Calculations on AlMo4C3 (P63/mmc, No. 194) with PBEsol yield a N(E) within ~0.4 eV of EF of 0.662 states/eV per atom.

With r²SCAN, we obtain for Cu3Ca2O4Cl2 (I4/mmm, No. 139) a N(E) within ~0.4 eV of EF of 0.160 states/eV per atom, a degree of spin polarisation around EF of -8.53 % and a largest on-site spin moment of 0.653 μB.

With revPBE, we obtain for Nb3Hf5N8 (P2/m, No. 10) ([100] axis strained by -1.5%, remaining dimensions unchanged) a N(E) within ~0.4 eV of EF of 0.316 states/eV per atom.

With PBEsol, we obtain for Sr3CrN3 (P63/m) a N(E) within ~0.4 eV of EF of 0.270 states/eV per atom.

Calculations on W2GeSi3 (Pm) (+3% uniaxial strain along [001]) with RPBE yield a N(E) within ~0.4 eV of EF of 0.163 states/eV per atom.

Calculations on MnAl6 (Cmcm) with revPBE yield a N(E) within ~0.4 eV of EF of 0.329 states/eV per atom.

Calculations on Chevrel-phase Mo6LiSe8 with r²SCAN yield a N(E) within ~0.4 eV of EF of 0.528 states/eV per atom.

With PBE, we obtain for CoWP (Pnma) (+1.5% biaxial strain in the (001) plane) a N(E) within ~0.4 eV of EF of 0.625 states/eV per atom, a ΔE vs. the undeformed cell of 7.202 meV atom⁻¹ and an average in-plane stress (σxx + σyy)/2 (tensile > 0) of 6.384 GPa.